DFT results

r²SCAN run on W3HfS4Se4 in P-6m2 finished: near-Fermi-level density of states (DOS, window half-width ≈ 0.4 eV) = 0.157 states/eV per atom
r²SCAN run on hexagonal AuCd in P6₃/mmc (remark: without LO-TO splitting) finished: top zone-centre optical mode = 170 cm⁻¹